## thermal ALD of Mo on Mo(110) from MoH2(EtCp)2, then CH3CH2I, then H2, doses: 10 Pa for 2 s then 100 Pa for 10 s then 100 Pa for 10 s, with 5 s purges
a mean-field microkinetic model on rev-vdW-DF2 (worse than guessing on published processes) results
remark: this model missed its lab check; the precursor already loosens a ligand as it lands; the model has no sink for the precursor's carbon, so any that stays limits growth; no growth of Mo, with solid MoC favoured; that may be false, as this functional puts deposition too far uphill
net growth per cycle (GPC) of Mo at 100 °C: 0.00 atoms/nm²